Crystal, Symmetry, Method, Calculated band gap [eV]
UK2Rb3S6, "C2/m, monoclinic", HSE06, 0.2